Computed values

Cl⁻ formation from gaseous BCl(OH2) by electron-induced ion-pair dissociation, leaving B(OH2)⁺ by B2GP-PLYP-D3(BJ)//ωB97X-D3(BJ) (remark: not checked against measurements) => minimum energy thermochemically required for the reaction at 0 K 7.83 eV
reaction Ru(EtCp)* + O* → Ru* + cyclo[C(CH2CH3)(O)CHCHCHCH]* on Ru(10-15) by rev-vdW-DF2 (remark: the saddle is only one stage's, and another may be higher; the barrier may be far too high, as the path may not begin at the reactant's lowest pose; DFT didn't follow the whole path) => breaking Ru-C bond distance at the TS 3.28 Å, C···O distance in the TS geometry (bond making) 1.41 Å, magnitude of the TS imaginary frequency with the slab atoms held fixed 59 cm-1, Bader charge on the adsorbate in the transition state (net) -0.79 e, ZPE(TS) − ZPE(reactant state) 0.01 eV
vacancy-compensated Sc-doped Pca2₁ HfO2, Sc on 6.25% of cation sites and vacancies on 1.56% of O sites, film orientation (111), +1% biaxial strain, Hf30Sc2O63 simulation cell, one quasi-random structure by PBEsol (remark: not checked against measurements) => a-axis lattice constant 5.241 Å, b 5.033 Å, unit-cell parameter c 5.076 Å
Mo-terminated A15 Mo3Al(111) with a flat, clean surface, (1×1) surface cell by PBEsol + Boltzmann transport (remark: the same calculation in r2SCAN missed its lab check on pure metals) => diffuse scattering fraction 1 - p (0 for specular scattering) 1.214, (ρ_film − ρ_0)·t/2 for a thick film with two identical surfaces 28.58 μΩ cm nm, degree of diffuse electron scattering 1 - p without relaxation (0 when purely specular) 1.211, resistivity increase due to surface scattering times film thickness, per surface, for thick films with specularity set to zero 23.54 μΩ cm nm
reaction Mo(N(CH3)2)3(NH)* → Mo(N(CH3)2)3N* + H* on Mo/N-terminated β-Mo2N(001) by rev-vdW-DF2 (remark: this method missed its lab check) => E_a from the adsorbed reactant 0.96 eV
cubic ZrN (zirconium mononitride) [Fm-3m], random substitution of nitrogen by chlorine, c = 12.0/100 per lattice site, or 24% relative to N sites only, static ions, directional average by PBEsol + Kubo-Greenwood (remark: not checked against measurements) => residual resistivity ρ_0 77.0 uOhm cm, ratio of residual resistivity ρ_0 to defect content 6.4 μΩ cm per % of sites
V_Ga near the a-Al2O3/a-InGaZnO4 interface, depth in a-InGaZnO4 = 0.4 Å, relative to interface 1 by TASK (remark: one site in one model; one charge is only metastable; includes a wider rearrangement of the stack; the same calculation in HSE06 missed its lab check) => defect level (+2/+1) above E_V of a-InGaZnO4 -1.12 eV
H-capped Si(110) with H bonded 1:1 to the top-layer Si atoms, O atom (in C2H5O2; bonded to C, and to Si of the surface) of reacted acetic acid (turned into C2H5O2 (with H from the slab, on Si)), surface coverage 0.80 nm⁻² by PBEsol ΔSCF on r2SCAN+rVV10 geometries (remark: other products may be lower) => O 1s BE (vs. E_vac of the adsorbate-free surface, one-point calibration to experiment) 536.35 eV
SnO2 (P42/mnm) with Se on 2.08% of the O sites (1.1×10²¹ cm⁻³), periodic array of neutral dopants, at the undoped r2SCAN lattice, site symmetry m, no spin-orbit coupling by HSE06 on r2SCAN geometries (remark: this method missed its lab check; another form is close in energy, and other methods may prefer it; other states lie between the host-like edges) => calculated ΔE_g on doping (host-like band edges) 0.191 eV
zincblende Ge0.5Si0.5 [F-43m], In incorporated on the Si sublattice, ordered host, 1×10²⁰ defects per cm³ in charge state -1, excluding free-carrier scattering by r2SCAN + T-matrix and Boltzmann transport (remark: this method missed its lab check on dopants that give free carriers; the real, disordered material conducts heat much less well) => average phonon-defect scattering rate at 0.5 THz due to force-constant changes only 0.0046 ns⁻¹, average phonon-defect scattering rate at 1 THz due to force-constant changes only 0.077 ns⁻¹, average phonon-defect scattering rate at 1.5 THz due to force-constant changes only 0.49 ns⁻¹, average phonon-defect scattering rate at 2 THz due to force-constant changes only 3.0 ns⁻¹, average phonon-defect scattering rate at 3 THz due to force-constant changes only 73 ns⁻¹, average phonon-defect scattering rate at 4 THz due to force-constant changes only 35 ns⁻¹
H interstitial near the m-ZrO2(001)/a-SiO2 interface, 4.7 Å from interface 1 on the monoclinic ZrO2 side, bound to 1 O in charge state +1 and 3 Zr in charge state -1 by HSE06 (remark: one site in one model; a metastable level; the H stays a proton, with its electrons on the stack's own atoms; this method missed its lab check) => unrelaxed (vertical) level for charge 0→+1, measured up from the VBM of monoclinic ZrO2 3.97 eV, E_rel (q: 0 → +1, after the vertical transition) 0.96 eV, ΔQ (+1/0) 2.2 amu^½ Å
reaction Ni(dmap)2* + H* → Ni(dmap)* + Hdmap* on Si-terminated NiSi2(111), Hdmap: 1-dimethylamino-2-propanol, dmap: 1-dimethylamino-2-propoxide by harmonic transition-state theory on rev-vdW-DF2 (remark: this method missed its lab check on barriers; the path may rise further; only an estimate, as no saddle converged) => lg(k_f/s⁻¹) at 200 °C, site-normalised, unit coverages -1.4, lg(k_f/s⁻¹) at 300 °C, site-normalised, unit coverages 1.0, lg(k_f/s⁻¹) at 400 °C, site-normalised, unit coverages 2.7, log10(k_rev/s⁻¹) at 300 °C, per site at unit coverages -19.8